Calculated properties

According to r2SCAN+D4, monoclinic HgNbO6V (space group C2/m) has a ΔHf of -2.22 eV per atom.
According to r2SCAN+rVV10, Tl3TaO4 (space group Imm2) has a crystal density of 8.69 g/cm³, a decomposition energy (negative if stable) of 65 meV/atom and an atomization energy per atom of 5.12 eV per atom.
At the r2SCAN+rVV10 level, tetragonal AuF2K (space group I4/mcm) shows a net magnetization of 0.00 μB per atom.
According to r2SCAN+rVV10, Hg3ZnTe4 (space group I-42m) has a net magnetization of 0.00 μB per atom.
At the r2SCAN, for the best-conducting or the mean polarisation level, Zr2NBr2 (space group P-3m1) shows an Epl of the lowest plasmon mode (best-conducting or average polarization) of 20.18 eV.
At the r2SCAN+rVV10 level, orthorhombic BGaO4Sn (space group Pbcn) shows a crystal density of 5.37 g/cm³, a decomposition energy (negative if stable) of 187 meV/atom and an atomization energy per atom of 5.41 eV per atom.
According to r2SCAN with independent particles and HSE06's gap, where absorption reaches 1 per μm, Na2HfF6 (space group P-31m) (gap: HSE06, wavelength: 589, thickness: 500) has an optical absorption edge taken at α = 1 μm⁻¹ of 9.83 eV.
At the r2SCAN+rVV10 level, Bi2O2S (space group Cmce) (remark: without LO-TO splitting) shows a highest phonon wavenumber at q = 0 (without LO–TO splitting) of 544 cm⁻¹.
According to r2SCAN, tetragonal Ho2MgNi2 (space group P4/mbm) (remark: 4f moments left out) has a net magnetization of 0.00 μB per atom.
According to HSE06, BiI3-type Br3V has a calculated minimum vertical gap between the valence and conduction bands of 2.52 eV.
According to r2SCAN+rVV10, orthorhombic GeH2 (space group Pnma) has a crystal density of 3.06 g/cm³, a decomposition energy (negative if stable) of 115 meV/atom and an atomization energy per atom of 2.80 eV per atom.
According to r2SCAN, orthorhombic GaNaO6Se2 (space group Pnma) has a crystal density of 4.43 g/cm³, a decomposition energy (negative if stable) of -39 meV/atom and an atomization energy per atom of 3.97 eV per atom.
At the r2SCAN level, CaPd3P (space group P4/nmm) shows a crystal density of 7.36 g/cm³, a decomposition energy (negative if stable) of -15 meV/atom, an atomization energy per atom of 4.41 eV per atom and an electronic density of states at the Fermi level N(EF) of 0.44 per eV per atom.
At the r2SCAN level, tetragonal InPt2SbZr2 (space group P-4m2) shows a volume per atom of 21.7 Å³/atom.
According to r2SCAN, calibrated, AcSbTe (space group P4/nmm) (element: Sb) has an IS (121Sb) of -1.31 mm/s.
At the phonons alone in r2SCAN, at 300 K level, cubic H6TcY2 (space group Fm-3m) shows a mean free path of conduction electrons at 300 K with the r2SCAN meta-GGA of 1.8 nm.